Simulation summary

Calculations on a tetragonal Ga5 Mn2(100) slab (P4/mbm) (4.3-Å-thick slab) with PBEsol yield a workfunction of 4.35 eV.

Calculations on an orthorhombic Ag1 Zn4(110) slab (Immm) (9.2-Å-thick slab) with PBEsol yield a workfunction of 4.54 eV.

Calculations on a rhombohedral Co3 Ni1(11-20) slab (R-3m) (6.1-Å-thick slab) with r²SCAN yield a workfunction of 4.49 eV.

Calculations on a trigonal C2 Nb1 Ta2 W1(11-20) slab (P3m1) (6.2-Å-thick slab) with HSE06 yield a workfunction of 3.51 eV.